Computed values

Formula; Symmetry; Functional; Remark; Atomic volume [Å3/atom]
ZrScRu2Co4C2; I4/mmm; HISS; doubtful; 12.2